First-principles data

Task: estimate the r2SCAN+U result for La5FeRe3O16 (P-1, #2).
Answer: computed least direct gap 0.51 eV and computed band gap with spin-orbit coupling 0.49 eV